Simulation summary

[rVV10] rhombohedral SnS2 (R-3m), isolated sheet, 1 layer thick: hole effective mass (harmonic mean over directions) = 0.486 m₀